DFT results

Within DD-RSH-CAM, the point defect P_O in m-HfO2 (substitutional on Wyckoff letter e (multiplicity 4), CN(Hf) = 3, CN(O) = 1, overall mean neighbour distance 2.19 Å) is found to have a P–O nearest-neighbour bond length for charge +5 of 1.55 Å, a phosphorus displacement from the lattice site in the +5 charge state of 1.33 Å, a P–O nearest-neighbour bond length for charge +3 of 1.63 Å, a phosphorus displacement from the lattice site in the +3 charge state of 1.37 Å, a P–O nearest-neighbour bond length for charge +1 of 1.75 Å and a phosphorus displacement from the lattice site in the +1 charge state of 1.37 Å.

The point defect P_i in polar orthorhombic ZrO2 was studied in hybrid DFT (HSE06) (remark: this charge state isn't settled), where its P–O nearest-neighbour bond length for charge +5 equals 1.68 Å, its P–O nearest-neighbour bond length for charge +3 equals 1.57 Å and its P–O nearest-neighbour bond length for charge +1 equals 1.65 Å.

Within hybrid DFT (HSE06), interstitial P in wurtzite BeO (P63mc) (remark: this charge state isn't settled) is found to have a P–O nearest-neighbour bond length for charge +5 of 1.54 Å, a P–O nearest-neighbour bond length for charge +1 of 1.66 Å, a P–O nearest-neighbour bond length for charge 0 of 1.59 Å and a P–O nearest-neighbour bond length for charge -1 of 1.62 Å.

P on O's site in alpha-Ga2O3 (R-3c) was studied in DFT (r2SCAN), where its P–O nearest-neighbour bond length for charge +3 equals 1.64 Å, its phosphorus displacement from the lattice site in the +3 charge state equals 1.30 Å, its P–O nearest-neighbour bond length for charge +1 equals 1.72 Å, its phosphorus displacement from the lattice site in the +1 charge state equals 0.84 Å, its P–Ga nearest-neighbour bond length for charge -1 equals 2.14 Å and its phosphorus displacement from the lattice site in the -1 charge state equals 0.08 Å.